[r²SCAN + SOC] wurtzite beryllium selenide (P63mc, #186), free holes: Seebeck coefficient at 600 K (doping 1e+18 per cm³) = 562 μV/K, Seebeck coefficient at 600 K (doping 1e+19 per cm³) = 367 μV/K, Seebeck coefficient at 600 K (doping 1e+20 per cm³) = 194 μV/K, Seebeck coefficient at 600 K (doping 1e+21 per cm³) = 69 μV/K
[r2SCAN] orthorhombic aluminum molybdate (Pbcn, #60): static permittivity = 6.6
[r2SCAN] Cr3Si-type trimolybdenum silicide: superconducting temperature at other mu star (0.10) = 1.6 K, superconducting temperature at other mu star (0.16) = 0.29 K
[r2SCAN] orthorhombic Na2Ge2S5 (Cmcm, #63): mean on site force constant (Na) = 18 N/m, mean on site force constant (Ge) = 277 N/m, mean on site force constant (S) = 137 N/m
[r²SCAN+U and HSE06] rhombohedral Mg2CoF6 (R3, #146): elastic constant (C11) = 112 GPa, elastic constant (C12) = 44.8 GPa, elastic constant (C13) = 44.2 GPa, elastic constant (C33) = 112 GPa, elastic constant (C44) = 39.3 GPa, elastic constant (C14) = -4.3 GPa
[r2SCAN] orthorhombic BaSi2O2N2 (Cmc21, #36): electronic permittivity = 3.59, ionic permittivity = 15.6, refractive index = 1.89, birefringence = 0.049, reflectance below the gap = 0.096, electronic polarisability = 10.3 Å³ per formula unit
[r2SCAN] triclinic SnSb2Se5 (P1, #1): refractive indices for light polarised (at θ = 61° from z and φ = 116° from x) = 2.347, refractive indices for light polarised (at θ = 86° from z and φ = −152° from x) = 2.626, refractive indices for light polarised (at θ = 29° from z and φ = −55° from x) = 2.899
[r2SCAN] hexagonal BaPdO3 (P63cm, #185): vibrational free energy (50 K) = 60 meV/atom, vibrational free energy (100 K) = 57 meV/atom, vibrational free energy (200 K) = 45 meV/atom, vibrational free energy (298 K) = 25 meV/atom, vibrational free energy (600 K) = -72 meV/atom, vibrational free energy (1000 K) = -258 meV/atom